DFT results

## L12 FePd3
r2SCAN results
net magnetization: 1.11 μB per atom
expt.: saturation moment per atom = 0.975 μB (Cu3Au type (L1_2))

## FeMoO4Cl in P4/nmm
r2SCAN+rVV10 results
net magnetization: 0.00 μB per atom